At the collision-limit rate theory on r²SCAN-D4//ωB97X-D3(BJ) level, TiH₂Br₂ + SiH₄ → TiH₃Br + SiH₃Br (gas-phase ligand exchange) (remark: not checked against measurements; no saddle was found, and the real rate may be far lower; the pair may lose H2 instead) shows an upper bound on log10(k∞/cm³ molecule⁻¹ s⁻¹) at 100 °C of -27.7, an upper bound on log10(k∞/cm³ molecule⁻¹ s⁻¹) at 200 °C of -23.6, an upper bound on log10(k∞/cm³ molecule⁻¹ s⁻¹) at 300 °C of -21.0 and an upper bound on log10(k∞/cm³ molecule⁻¹ s⁻¹) at 400 °C of -19.1.
At the r2SCAN meta-GGA level, a Zn atom (bonded to 5 O; 3.75 Å from the defect) at interstitial H (charge -1; as H on metal; nearest metals Ga at 1.7 Å, Ga at 1.8 Å, Zn at 2.7 Å, Zn at 3.0 Å and Ga at 3.1 Å) in amorphous Ga-Zn-O with Ga:Zn = 2:1 (remark: not checked against measurements; a learned potential made the glass; usually not the lowest form at this charge; without the cell's charged background, about 0.2 eV higher per unit of positive charge; with the core hole its sign may differ) shows a Zn 1s XPS binding energy shift (initial-state approximation) referenced to the mean of all Zn sites in the defect-free film of -0.48 eV and a defect-induced initial-state shift in the Zn 1s binding energy of the same atom of -0.36 eV.
At the r²SCAN ΔSCF on r²SCAN+rVV10 geometries level, a Cl atom (in HCl; bonded to H, and to Zr of the surface; accepting an H bond from O, donating an H bond to O) of reacted SOCl2 (split into OS (on O and Zr), HCl (with H from the slab, on Zr) and Cl (on Zr)) on (-111)-oriented monoclinic ZrO₂ after surface hydroxylation (4.5 × 10¹⁴ OH/cm² in bridging sites) (coverage 0.75 per nm²) (remark: not checked against measurements; other products may be lower) shows a Cl 2p3/2 BE shift (reference: Cl attached to S in SOCl₂ vapor) of -1.51 eV, a Cl 2p3/2 binding-energy shift excluding final-state relaxation, relative to Cl bound to S in gaseous SOCl₂ of -0.90 eV and a final-state effect on the Cl 2p3/2 core-electron binding energy shift from Cl bonded to S in gaseous SOCl₂ of -0.61 eV.
At the PBEsol on r²SCAN geometries level, Si migration by the vacancy mechanism in MoP (P-6m2) (on Mo's site, paired with a vacancy of Mo) (remark: the same calculation in r2SCAN missed its lab check; a structure wasn't relaxed in its final electronic state) shows an activation energy for diffusion with a frozen-in vacancy concentration of 3.21 eV.
At the PBEsol on r²SCAN geometries level, vacancy-mediated migration of Ca in W₂C (P-31m) (on W's site, paired with a vacancy of W) (remark: not checked against measurements) shows an Eb(solute–vacancy), with Eb > 0 for attraction of 0.54 eV.
At the harmonic transition-state theory on r²SCAN+rVV10//rev-vdW-DF2 level, the reaction Ni(CO)4* → Ni(CO)3* + CO* on Al/Ni-terminated NiAl(110) precovered with 5.3 CH3 per nm² (0.94 nm² cell) (remark: the same calculation in rev-vdW-DF2 missed its lab check on clean surfaces' barriers; may be too fast, as any rise to the separated fragments isn't counted) shows a log10 of the forward rate coefficient in s⁻¹ at 200 °C of 10.2.
According to harmonic transition-state theory on RPBE//rev-vdW-DF2, the reaction CoCl2* + H* → CoCl* + HCl* on Si-terminated CoSi2(111) precovered with 10.8 H per nm² (1.12 nm² cell) (remark: the layer rearranges into a higher form than its reference, and a lower one may exist; the barrier may be too low, as DFT didn't follow the whole path) has a log10 of the forward rate constant in s⁻¹ at 200 °C, per site at unit coverages of 0.5, a log10 of the forward rate constant in s⁻¹ at 300 °C, per site at unit coverages of 2.8, a log10 of the forward rate constant in s⁻¹ at 400 °C, per site at unit coverages of 4.4 and a base-10 logarithm of the per-site reverse rate constant in s⁻¹ at 300 °C and unit coverages of 7.7.
According to r2SCAN meta-GGA, Ta-site Ga in amorphous Ta₇₅Si₂₅ (mean over sites) (remark: not checked against measurements; a learned potential made the glass; only 2 sites gave a value; sites were chosen for an easy hop of the host's atom) has a binding energy to a neighboring Ta vacancy (positive = attractive) of -0.12 eV.